Computed values

Zr3Ti2Pt3 (P63/mcm), neutral Pt vacancy, 32-atom cell, from the pure elements
functional: PET-MAD-S 1.6 (machine-learned potential)
formation enthalpy: 4.04 eV

InGa4AlSb6 (P2), neutral In_Ga center (site 2 of 2), 24-atom cell, chemical potentials of the pure elements
functional: DFT-r2SCAN
formation enthalpy: 0.08 eV

Ca2MnSnSe4 (P2/m), neutral Va_Se center (next to 3 Ca, 2 Mn and 1 Sn), 32-atom cell, chemical potentials of the pure elements
functional: r²SCAN+rVV10
remark: doubtful: it includes the strain energy of another functional's geometry
formation enthalpy: 4.05 eV

Cd3SnS4 (P4/mmm), neutral Va_S center (next to 5 Cd and 1 Sn), 32-atom cell, chemical potentials of the pure elements
functional: DFT-r2SCAN
formation enthalpy: 2.83 eV

Ni9Ge2As (P4/mmm), neutral Ge-on-Ni antisite (site 4 of 4), 48-atom cell, from the pure elements
functional: DFT-PBEsol
formation enthalpy: 1.31 eV

In6GaAlN8 (P3m1), neutral N_i center, 32-atom cell, chemical potentials of the pure elements
functional: PET-OMat-S (machine-learned potential)
formation enthalpy: 3.39 eV

KNaTa2O6 (Amm2), neutral Va_O center (2-fold site), 40-atom cell, chemical potentials of the pure elements
functional: r²SCAN+D3(BJ)-ATM
formation enthalpy: 6.34 eV

Sr2FeO3F (I4mm), neutral Va_O center (next to 1 Fe), 28-atom cell, chemical potentials of the pure elements
functional: DFT-r2SCAN
formation enthalpy: 5.33 eV

NbAu2 (I4/mmm), neutral Nb-on-Au antisite, 27-atom cell, Nb-rich
functional: PBEsol+SOC
formation enthalpy: -0.17 eV

K3Cu3As2 (R-3m), neutral Cu_As center, 32-atom cell, chemical potentials of the pure elements
functional: DFT-r2SCAN
formation enthalpy: 3.54 eV

Hf3Zr3PdSb2 (P31m), neutral Pd_Zr center, 27-atom cell, chemical potentials of the pure elements
functional: DFT-PBEsol
formation enthalpy: 1.35 eV

AgAl2Te4 (P-42m), neutral Te_i center, 28-atom cell, chemical potentials of the pure elements
functional: DFT-HSE06
remark: doubtful: it includes the strain energy of another functional's geometry
formation enthalpy: 0.31 eV

SrRu2IrGa4 (R-3m), neutral Va_Sr center, 32-atom cell, chemical potentials of the pure elements
functional: r²SCAN+SOC
remark: doubtful: it includes the strain energy of another functional's geometry
formation enthalpy: 3.49 eV

antifluorite Mg2Ge (Fm-3m), neutral Mg_Ge center, in the germanium-rich limit, using a cell of 24 atoms
functional: rSCAN
formation enthalpy: 3.64 eV

CaCu2P2 (I4/mmm), neutral Va_Cu center, 25-atom cell, chemical potentials of the pure elements
functional: N12
formation enthalpy: 0.18 eV

Sn2Ge2STe3 (R3m), neutral Va_Ge center (next to 3 S and 3 Te), 32-atom cell, chemical potentials of the pure elements
functional: DFT-r2SCAN
formation enthalpy: 0.14 eV

GaAl3P2As2 (P3m1), neutral As-on-P antisite (next to 4 Al), 32-atom cell, from the pure elements
functional: vdW-DF3-opt1
formation enthalpy: 0.30 eV

In2Ga4BP7 (Cm), neutral Ga_In center (site 1 of 2), 28-atom cell, chemical potentials of the pure elements
functional: r²SCAN+D3(BJ)
remark: doubtful: it includes the strain energy of another functional's geometry
formation enthalpy: -0.38 eV

Cd5ZnS4Se2 (Pmm2), neutral Va_Cd center (next to 3 S and 1 Se), 24-atom cell, chemical potentials of the pure elements
functional: SevenNet-0 (machine-learned potential)
formation enthalpy: 3.36 eV

MgAg2Ga5 (Pbam), neutral Va_Ag center, 32-atom cell, chemical potentials of the pure elements
functional: DFT-PBEsol
formation enthalpy: 0.01 eV

Zr3Ti3V4Si6 (Amm2), neutral Va_Si center (next to 2 Si, 2 Ti, 4 V and 3 Zr), 32-atom cell, chemical potentials of the pure elements
functional: DFT-HSE06
remark: doubtful: it includes the strain energy of another functional's geometry
formation enthalpy: 4.09 eV

Ta2V3Ni (R-3m), neutral Va_Ta center, 24-atom cell, chemical potentials of the pure elements
functional: DFT-HSE06
remark: doubtful: it includes the strain energy of another functional's geometry
formation enthalpy: 4.53 eV

CdInGaO4 (Cm), neutral Va_In center (6-fold site), 28-atom cell, chemical potentials of the pure elements
functional: BEEF-vdW
remark: doubtful: it includes the strain energy of another functional's geometry
formation enthalpy: 6.99 eV

ordered W0.5Mo0.5Pt (P4/mmm), neutral Va_Pt center, 32-atom cell, chemical potentials of the pure elements
functional: SOGGA
remark: doubtful: it includes the strain energy of another functional's geometry
formation enthalpy: 3.53 eV